Calculated properties

With PBEsol on rescaled r²SCAN geometries, we obtain for one I atom captured by the Ni monovacancy in trinickel silicide (space group Pm-3m) (11 Ni and 1 Si around I, with one Si hop giving V_Si + Si_Ni) (remark: not checked against measurements; the lowest interstitial has a host atom off its site, which may take a high barrier to reach; the whole cell distorts with the interstitial, so it may depend much on the cell's size; the small cell strains the interstitial, raising its energy) a binding energy Eb between the vacancy and the I interstitial (zero-point vibrations omitted, positive if binding is favourable) of 4.57 eV and an energy released when the vacancy captures an interstitial I atom (positive if exothermic, with r²SCAN zero-point correction) of 4.57 eV.

Calculations on GaSe-type AlS in a parallel bilayer, interlayer slip from the AbbA BccB to the AbbA CaaC stacking (stacking listed bottom to top, anions in uppercase) with optB86b-vdW (remark: the same calculation in r2SCAN+rVV10 missed its lab check) yield a width of a shear stacking boundary according to the Frenkel-Kontorova model of 4.44 nm.

With PBEsol ΔSCF on r²SCAN+rVV10 geometries, we obtain for a Zn atom (bonded to 2 O of the surface) of the adsorbed product of the step O-ZnCl* + H → O-Zn* + HCl (earlier: ZnCl2 binds at O-H and loses Cl as HCl) on (101)-oriented α-cristobalite SiO2 with a single-silanol surface concentration of 4.9 × 10¹⁴ cm⁻² (θ = 0.61 nm⁻²) (remark: its lab check passed, but had no case like this; its calibration, in a metal, may not carry over; the product may have lower forms; about the mean of a spin-split line) a BE(Zn 2p3/2) relative to E_vac of the surface prior to adsorption (single-line experimental calibration) of 1028.43 eV.

Calculations on Ca on Hf's site next to a vacancy of O in monoclinic HfO2 (space group P21/c) (in its lowest form at each charge) with r2SCAN meta-GGA (remark: its two charges lie on unlike sites or axes; not checked against measurements) yield a trap level Et − Ev (0/-) of 3.49 eV, a shift per unit pressure of the (0/-1) defect level measured from the valence band edge, ET − EV of 5 meV/GPa and a pressure coefficient of the (0/-1) transition level relative to the conduction band, as depth below the CBM of 0 meV/GPa.

With r²SCAN+rVV10, we obtain for the reaction Ba* + 2 F* + 2 CO(g) → Ba vacancy + BaF2(CO)2(g) at a top Ba atom (originally bonded to 7 F) on BaF2(111) (1.48 nm² cell) (remark: not checked against measurements) a net reaction energy per atom removed of 5.47 eV.

Calculations on an ordered monolayer of the phosphonic acid C11H26NO3P (R-PO(OH)2 → RPO3H* + H*, R = 11-aminoundecyl, H* on a surface anion) on bare AlN(10-10) with rev-vdW-DF2 (remark: this kind of calculation missed its lab check; at one density or more, protons moved, so the layer isn't quite the equation's product; at one density or more, the molecules pull a cation off the surface, and may etch it) yield a surface coverage that minimizes the energy per molecule (out of 2.59, 3.24 and 4.32) of 3.24 molecules/nm².

Calculations on an In atom (bonded to 6 O; 3.57 Å from the defect) at an O vacancy (charge 0; the missing O was bonded to 1 In and 2 Ga; nearest metals In at 1.4 Å, Ga at 1.8 Å, Ga at 2.3 Å, In at 3.5 Å and In at 3.5 Å) in amorphous In-Ga-Zn-O (In:Ga:Zn = 3:1:1) with r2SCAN meta-GGA (remark: such values missed their lab check, which had only other elements; a learned potential made the glass; it may ionize in a larger cell) yield a QCC C_Q for In-115 of 170 MHz and a quadrupole asymmetry parameter η of 0.66.

With r²SCAN+rVV10, we obtain for V_O near the SiO2/Si0.75Ge0.25(001) interface, Si0.75Ge0.25 strained to Si (5.7 Å into the amorphous SiO2 from interface 1, total charge 0, reaction: Si-Si + NH3 → Si-NH2 + H-Si) (remark: one path at one site in one model; an end point may not be fully relaxed; may include a change elsewhere in the stack; not checked against measurements) an energy change from the isolated neutral site and gaseous NH3 to the initial state of -0.62 eV, a transition-state energy relative to the isolated neutral site and gas-phase NH3 of 0.58 eV and a ΔEFS vs. neutral site + NH3(g) of -1.63 eV.